Formula, Symmetry, Functional, Remark, Result
InIBr, C2, r2SCAN+rVV10 shifted to the HSE06 gap, -, onset of direct absorption at 1 per μm 3.20 eV; calculated onset above band gap 0.48 eV; onset of direct absorption at 10 per μm 3.41 eV; direct absorption at 589 nm 0.00 per μm; efficiency of an ideal solar cell 0.5 μm thick by direct absorption 2.3 %
LaNi2In, Pmma, DFT (r2SCAN), "metallic, and in good metals electrons carry most of the heat", electronic thermal conductivity by Wiedemann Franz at 300 K 22 W/(m K); bulk over shear modulus 2.89; longitudinal sound speed 3.87 km/s; transverse sound speed 1.88 km/s; mean sound speed 2.11 km/s; Debye temperature 234 K; minimum lattice thermal conductivity 0.59 W/(m K)
monoclinic NaMnSn2Cl8, P2/m, r2SCAN+U+rVV10, -, states at the Fermi level per eV per atom of its element (Mn 3d) 0.094; states at the Fermi level per eV per atom of its element (Sn 5s) 0.59; states at the Fermi level per eV per atom of its element (Sn 5p) 0.011; states at the Fermi level per eV per atom of its element (Cl 3p) 0.25
monoclinic KBePaS4, P2_1/m, DFT (r2SCAN), -, calculated band gap 1.21 eV
orthorhombic SrAu10Ge2, Fmmm, DFT (r2SCAN), -, plasma frequency 4.91 eV; rms Fermi velocity 7.71 ×10⁵ m/s; resistivity times mean free path 16.7 ×10⁻¹⁶ Ω m²; lowest plasma frequency 4.36 eV; highest plasma frequency 5.62 eV; resistivity times mean free path along best axis 13.2 ×10⁻¹⁶ Ω m²
C20H28CuN10O8, P-1, r2SCAN+rVV10, -, nearest neighbours (C–H) 1.08 Å; nearest neighbours (O–N) 1.25 Å; nearest neighbours (C–N) 1.33 Å; nearest neighbours (C–O) 1.41 Å; nearest neighbours (Cu–N) 1.99 Å
Nb3SI3Br4, P3m1, DFT (r2SCAN), -, r2SCAN gap without the coupling 0.92 eV
hexagonal BaPd2Sn, P6_3/mmc, DFT (r2SCAN), -, calculated band gap 0.00 eV
orthorhombic BaCeW2N6, Amm2, hybrid DFT (HSE06), -, calculated least direct gap 1.13 eV; calculated band gap with spin-orbit coupling 0.71 eV; calculated least direct gap with spin-orbit coupling 1.02 eV
monoclinic LiYMg2S4, P2/m, r2SCAN shifted to the HSE06 gap, -, calculated onset above band gap 1.34 eV; onset of direct absorption at 10 per μm 4.33 eV; direct absorption at 589 nm 0.00 per μm; efficiency of an ideal solar cell 0.5 μm thick by direct absorption 2.3 %
tetragonal Rb3NiO2, P4_2/mnm, r2SCAN+rVV10, -, mean spins with what they induce (Ni) 1 μB
monoclinic AmWO4, C2/c, r2SCAN+U, -, net magnetic moment 1.17 μB/atom
monoclinic WMo5, C2/m, DFT (r2SCAN), -, mean Bader charge (W) -0.14 e; mean Bader charge (Mo) 0.03 e
monoclinic Ag5Al6, C2/m, DFT (r2SCAN), -, permittivity at 633 nm (ε1) -26; permittivity at 633 nm (ε2) 27
hexagonal Sc2NiAs2, P6_3/mmc, DFT (r2SCAN), -, permittivity at 633 nm (ε1) 9.2; permittivity at 633 nm (ε2) 12
trigonal Mg3PdAg2, P-3m1, DFT (r2SCAN), -, elastic constant (C11) 140 GPa; elastic constant (C12) 56.8 GPa; elastic constant (C13) 43.7 GPa; elastic constant (C33) 154 GPa; elastic constant (C44) 27.4 GPa; elastic constant (C14) -18.5 GPa